* zinc-blende HfN: DFT-PBEsol D(E) averaged from about 0.2 eV below to about 0.2 eV above E_F 0.317 states/eV per atom, average electron speed at the Fermi level 7.483 10⁵ m/s, energy difference ΔE with respect to the P63/mmc phase 333.4 meV per atom
* In2Te3, 2D form: PBEsol+D3(BJ) D(E) averaged from about 0.2 eV below to about 0.2 eV above E_F 0.384 states/eV per atom
* NaLiW2O4 (C2/m), +1.5% uniaxial strain along [010]: DFT-PBEsol D(E) averaged from about 0.2 eV below to about 0.2 eV above E_F 0.130 states/eV per atom, uniaxial stress σ (positive in tension) 5.422 GPa
* Mg2Ni (I4/mcm): LAK (remark: doubtful) D(E) averaged from about 0.2 eV below to about 0.2 eV above E_F 0.288 states/eV per atom
* Ce4AuPdCu2 (Pmmm): DFT-PBE D(E) averaged from about 0.2 eV below to about 0.2 eV above E_F 2.339 states/eV per atom
* Ti (Im-3m): DFT-r2SCAN D(E) averaged from about 0.2 eV below to about 0.2 eV above E_F 2.224 states/eV per atom, average electron speed at the Fermi level 3.014 10⁵ m/s
* PdCu3 (Pmmm), on the lattice of PdNi3: DFT-PBE D(E) averaged from about 0.2 eV below to about 0.2 eV above E_F 0.322 states/eV per atom, average electron speed at the Fermi level 7.756 10⁵ m/s
* 1T-PtSe2 (P-3m1), -2% biaxial strain in the (0001) plane: vdW-DF-cx D(E) averaged from about 0.2 eV below to about 0.2 eV above E_F 0.241 states/eV per atom, average electron speed at the Fermi level 4.316 10⁵ m/s, energy relative to the unstrained structure 9.368 meV per atom, ⟨σ_∥⟩ (tension positive) -3.721 GPa
* Co3PdSi4 (R3), -2% biaxial strain in the (10-10) plane: DFT-PBE D(E) averaged from about 0.2 eV below to about 0.2 eV above E_F 0.411 states/eV per atom
* B2 CoFe (Pm-3m): DFT (LDA) D(E) averaged from about 0.2 eV below to about 0.2 eV above E_F 0.861 states/eV per atom, average electron speed at the Fermi level 3.345 10⁵ m/s, spin polarisation near the Fermi level -62.46 %, max. atomic spin moment m_s 2.646 μ_B [measured: ordered moment 2.9 μB (for Fe)]
* YCl, 2D form: DFT-PBEsol D(E) averaged from about 0.2 eV below to about 0.2 eV above E_F 1.569 states/eV per atom
* CsCl-type VRu: DFT (LDA) D(E) averaged from about 0.2 eV below to about 0.2 eV above E_F 1.503 states/eV per atom, average electron speed at the Fermi level 3.240 10⁵ m/s, shear modulus (VRH average) 89.93 GPa, Young's modulus (Voigt–Reuss–Hill average) 244.7 GPa, elastic stiffness c11 381.4 GPa, elastic stiffness c12 248.2 GPa
* SiSn (Fm-3m): DFT-r2SCAN D(E) averaged from about 0.2 eV below to about 0.2 eV above E_F 0.501 states/eV per atom, average electron speed at the Fermi level 13.10 10⁵ m/s
* Mn3InC (Pm-3m): revPBE D(E) averaged from about 0.2 eV below to about 0.2 eV above E_F 1.057 states/eV per atom, spin polarisation near the Fermi level -54.42 %, max. atomic spin moment m_s 2.168 μ_B
* LaNiIn2 (Cmmm): r2SCAN+rVV10 D(E) averaged from about 0.2 eV below to about 0.2 eV above E_F 0.624 states/eV per atom
* Si4GeSn3 (Cm), +1.2% biaxial strain in the (001) plane: DFT-PBE D(E) averaged from about 0.2 eV below to about 0.2 eV above E_F 0.033 states/eV per atom, energy relative to the unstrained structure 2.335 meV per atom, ⟨σ_∥⟩ (tension positive) 1.186 GPa
* Pt2CoNi2Al5 (C2/m), +0.8% uniaxial strain along [010]: DFT-PBEsol D(E) averaged from about 0.2 eV below to about 0.2 eV above E_F 0.422 states/eV per atom, energy relative to the unstrained structure 0.382 meV per atom, uniaxial stress σ (positive in tension) 1.322 GPa
* V5CN4 (R-3m), at 6 GPa: DFT-r2SCAN D(E) averaged from about 0.2 eV below to about 0.2 eV above E_F 0.708 states/eV per atom
* cubic Laves phase ScIr2, -0.8% biaxial strain in the (110) plane: DFT-PBE D(E) averaged from about 0.2 eV below to about 0.2 eV above E_F 0.665 states/eV per atom, energy relative to the unstrained structure 2.883 meV per atom, ⟨σ_∥⟩ (tension positive) -3.349 GPa
* ThCo2Sn2 (P4/nmm), spins ferromagnetic: DFT-PBEsol D(E) averaged from about 0.2 eV below to about 0.2 eV above E_F 0.889 states/eV per atom, spin polarisation near the Fermi level 2.57 %, max. atomic spin moment m_s 0.668 μ_B
* Ni2CuSn (Amm2), at 1.5 GPa: DFT-r2SCAN D(E) averaged from about 0.2 eV below to about 0.2 eV above E_F 0.571 states/eV per atom
* WHfSe2Te2 (P-6m2), on the lattice of WMoSe2Te2: DFT-r2SCAN D(E) averaged from about 0.2 eV below to about 0.2 eV above E_F 0.641 states/eV per atom
* InTe (C2/m), at 1.5 GPa: vdW-DF-cx D(E) averaged from about 0.2 eV below to about 0.2 eV above E_F 0.326 states/eV per atom, average electron speed at the Fermi level 5.791 10⁵ m/s
* ZrSnSe4, 2D form, on the lattice of TiSnSe4: PBE+SOC D(E) averaged from about 0.2 eV below to about 0.2 eV above E_F 0.207 states/eV per atom
* InSn (Pm-3m): WC D(E) averaged from about 0.2 eV below to about 0.2 eV above E_F 0.549 states/eV per atom, average electron speed at the Fermi level 12.60 10⁵ m/s
* ScAu2 (Fd-3m): DFT-PBEsol D(E) averaged from about 0.2 eV below to about 0.2 eV above E_F 1.385 states/eV per atom
* hexagonal FeS (P63/mmc), on the lattice of FeSe: MS2 D(E) averaged from about 0.2 eV below to about 0.2 eV above E_F 1.281 states/eV per atom, spin polarisation near the Fermi level -43.51 %, max. atomic spin moment m_s 3.209 μ_B [measured: unstrained FeS (NiAs type, P63/mmc): ordered moment 4 μB (for Fe)]
* WVS4 (P-6m2), -3% biaxial strain in the (0001) plane: LDA (VWN) D(E) averaged from about 0.2 eV below to about 0.2 eV above E_F 0.477 states/eV per atom, max. atomic spin moment m_s 0.000 μ_B
* fcc Hf: DFT-PBEsol D(E) averaged from about 0.2 eV below to about 0.2 eV above E_F 1.433 states/eV per atom, average electron speed at the Fermi level 4.725 10⁵ m/s, E − E_hcp 68.16 meV per atom
* TiTa2C3 (P-3m1): DFT-PBE D(E) averaged from about 0.2 eV below to about 0.2 eV above E_F 0.312 states/eV per atom
* InBSb2 (P3m1): DFT-PBEsol D(E) averaged from about 0.2 eV below to about 0.2 eV above E_F 0.246 states/eV per atom, average electron speed at the Fermi level 5.041 10⁵ m/s
* FeCo3 (P4/mmm): DFT-PBEsol D(E) averaged from about 0.2 eV below to about 0.2 eV above E_F 1.079 states/eV per atom, average electron speed at the Fermi level 3.072 10⁵ m/s, spin polarisation near the Fermi level -65.37 %, max. atomic spin moment m_s 2.543 μ_B